When a kink in the [-111]-oriented step on the (211) surface of cubic W (space group #229) (vicinal model: unreconstructed (15 7 10), interkink distance = 8.2 Å, terrace width = 11.7 Å, W site average for coordination 10 within 3.28 Å) is calculated with DFT-PBEsol, the displacement Δz from the ideal bulk site along the outward normal of the vicinal surface is -0.10 Å, the average bond length change relative to bulk is -1.9 % and the ε_d − E_F (occupied states only) is -2.50 eV.